DFT results

With PET-OMat-S (machine-learned potential), we obtain for the Mg_Ga defect (site 2 of 4) in Ga₄N₃P (space group No. 156) (substitution level 1/16) a ΔE_sub of -0.98 eV.